According to DFT (r2SCAN), Ga3AlN4 (P-43m) (+2.4% biaxial strain in the (001) plane) has a lowest optical phonon at the zone centre (negative if imaginary) of 185.5 cm⁻¹, a mean lattice thermal conductivity at 300 K of 108.0 W/(m K), a lattice thermal conductivity across the c axis at 300 K of 110.6 W/(m K), a lattice thermal conductivity along the c axis at 300 K of 102.8 W/(m K) and a mean lattice thermal conductivity at 300 K with a single isotope of each element of 117.3 W/(m K). According to AM05, CaLa2Te3 (calcium lanthanum telluride) (P-3m1, #164) has a lowest optical phonon at the zone centre (negative if imaginary) of 75.41 cm⁻¹. According to SevenNet-l3i5 (machine-learned potential), ScVB4 (scandium vanadium boride) (Immm, #71) has a lowest optical phonon at the zone centre (negative if imaginary) of 221.9 cm⁻¹. At the hybrid DFT (HSE06) level, intermetallic Ta2Pd (Fmmm, #69) shows a lowest optical phonon at the zone centre (negative if imaginary) of 83.29 cm⁻¹. At the PET-MAD-S 1.6 (machine-learned potential) level, intermetallic MgPd5 (Cmmm, #65) ((001) biaxial strain, ε = -1.2%) shows a lowest optical phonon at the zone centre (negative if imaginary) of 116.7 cm⁻¹. According to HSE03, intermetallic HfZrZnIn (P4mm, #99) has a lowest optical phonon at the zone centre (negative if imaginary) of 90.06 cm⁻¹. At the PET-OMat-S (machine-learned potential) level, intermetallic Au4Mg3In5 (P-43m, #215) shows a lowest optical phonon at the zone centre (negative if imaginary) of 47.37 cm⁻¹. According to DFT (r2SCAN), RbHgScF6 (rubidium mercury scandium fluoride) (P312, #149) (-2.4% uniaxial deformation along [11-20]) has a lowest optical phonon at the zone centre (negative if imaginary) of 38.99 cm⁻¹, a mean electronic relative permittivity of 2.140 and a long-wavelength refractive index (mean over directions) of 1.463. At the PET-MAD-S 1.6+D3(BJ) (machine-learned potential) level, Cd2HgZnS4 (P3m1) shows a lowest optical phonon at the zone centre (negative if imaginary) of 22.75 cm⁻¹, a mean lattice thermal conductivity at 300 K of 1.540 W/(m K), a lattice thermal conductivity across the c axis at 300 K of 1.942 W/(m K), a lattice thermal conductivity along the c axis at 300 K of 0.736 W/(m K) and a mean lattice thermal conductivity at 300 K with a single isotope of each element of 1.564 W/(m K). According to DFT-PBEsol, Na2AcLuTe4 (sodium actinium lutetium telluride) (P2/m, #10) has a lowest optical phonon at the zone centre (negative if imaginary) of 37.84 cm⁻¹, a mean electronic relative permittivity of 7.351 and a long-wavelength refractive index (mean over directions) of 2.711. At the PET-OMat-S (machine-learned potential) level, PbSi5C6 (P-4m2) shows a lowest optical phonon at the zone centre (negative if imaginary) of 96.18 cm⁻¹, a mean lattice thermal conductivity at 300 K of 110.1 W/(m K), a lattice thermal conductivity across the c axis at 300 K of 150.5 W/(m K), a lattice thermal conductivity along the c axis at 300 K of 29.30 W/(m K) and a mean lattice thermal conductivity at 300 K with a single isotope of each element of 119.9 W/(m K). At the GFN1-xTB (tight binding) level, 4H-Ag (P63/mmc) (-2% biaxial strain in the (0001) plane) shows a lowest optical phonon at the zone centre (negative if imaginary) of 39.76 cm⁻¹. According to PET-OMat-S+D3(BJ) (machine-learned potential), Ba5 Se4 Te1 (I4/m, #87) (in the Sr5Se4Te lattice) has a lowest optical phonon at the zone centre (negative if imaginary) of 43.99 cm⁻¹. According to MACE-MPA-0 (machine-learned potential), intermetallic ScTiNi4 (F-43m, #216) has a lowest optical phonon at the zone centre (negative if imaginary) of 86.31 cm⁻¹. At the optPBE-vdW level, Zr2VRh (P4/mmm) shows a lowest optical phonon at the zone centre (negative if imaginary) of 114.6 cm⁻¹. At the HSE12s level, Na2 P1 Se4 Tl1 (I-42m, #121) (under 4 GPa) shows a lowest optical phonon at the zone centre (negative if imaginary) of 15.62 cm⁻¹.